Simulation summary

monoclinic HfO2 (P21/c), interstitial H, charge -1, C1 symmetry; HSE06 at r²SCAN's lattice; mean H–Hf distance (defect H to 2 Hf neighbours) 1.990 Å